We ran r2SCAN+rVV10 on (H3O)LiSO4 [R3] and found that its magnetization M is 0.00 μB per atom.
We ran r2SCAN+U on AlCr2VO6 [No. 146] and found that its magnetization M is 0.00 μB per atom.
We ran r²SCAN on Mo2Si2N5 [No. 194] and found that its magnetization M is 0.00 μB per atom.
When NbNBr [Pmmn] is calculated with r2SCAN+D3, the magnetization M is 0.00 μB per atom.
When HfOS (hafnium oxysulfide) [No. 166] is calculated with r2SCAN+rVV10, the magnetization M is 0.00 μB per atom.
When D03 FeCo3 is calculated with PBE, the magnetization M is 1.99 μB per atom.
We ran HSE06 on CsTl2TaO4 [No. 44] and found that its magnetization M is 0.00 μB per atom.
We ran r²SCAN on SrMnN2 [No. 166] and found that its magnetization M is 0.00 μB per atom.
We ran r²SCAN on Na2MoTcO6 [No. 2] and found that its magnetization M is 0.00 μB per atom.
We ran PBE0 on Na(ClO4)He4 [No. 111] and found that its magnetization M is 0.00 μB per atom.
When ZrOSe [No. 164] is calculated with HSE06+D3, the magnetization M is 0.00 μB per atom.
We ran r²SCAN on ScAlBC [No. 164] and found that its magnetization M is 0.00 μB per atom.
When LaFe5O12 [No. 162] is calculated with r²SCAN, the magnetization M is 0.00 μB per atom.
We ran r2SCAN+U+rVV10 on K2Fe4O7 [P-31m] and found that its magnetization M is 0.00 μB per atom.
When MgZnO2 [P3m1] is calculated with r²SCAN, the magnetization M is 0.00 μB per atom.
When Mg3PoSe2 [I-4m2] is calculated with r2SCAN+rVV10, the magnetization M is 0.00 μB per atom.
We ran PBE on LiYTe2 [No. 156] and found that its magnetization M is 0.00 μB per atom.
We ran r2SCAN+rVV10 on YOCl (yttrium oxide chloride) [No. 166] and found that its magnetization M is 0.00 μB per atom.
We ran r²SCAN on ZrCoNiGa [No. 216] and found that its magnetization M is 0.50 μB per atom.
When ordered Hg0.5Cd0.5S [No. 115] is calculated with r²SCAN, the magnetization M is 0.00 μB per atom.
We ran r²SCAN on Sc2Ni2Ga [No. 71] and found that its magnetization M is 0.00 μB per atom.
We ran PBE on Cs2KRhCl6 [No. 225] and found that its magnetization M is 0.00 μB per atom.
When CuCrSe2 (copper chromium diselenide) [No. 156] is calculated with r²SCAN, the magnetization M is 0.00 μB per atom.
When AgTe3 [No. 229] is calculated with r2SCAN+rVV10, the magnetization M is 0.00 μB per atom.